compound & symmetry & functional & remark & mean electron mass [electron masses] \\
\hline
PbMgSSe & P-4m2 & DFT-PBEsol & - & 0.47 \\
In$_{2}$SeS & #31 & r2SCAN+D3(BJ) & - & 0.26 \\
Pb4SSeTe2 & P3m1 & r2SCAN+SOC & - & 0.29 \\
MgZn$_{4}$S$_{4}$Te & #1 & OFR2 & - & 0.18 \\
Ag$_{2}$AlBO$_{4}$ & #82 & hybrid DFT (HSE06) & - & 0.40 \\
MgCd$_{4}$ZnTe$_{6}$ & #156 & TASK & - & 0.17 \\
GaAsO$_{3}$ & #160 & TM & doubtful: the cell isn't fully relaxed & 0.37 \\
NaCu$_{2}$PSe$_{2}$S$_{2}$ & #42 & PBEsol+U & - & 0.22 \\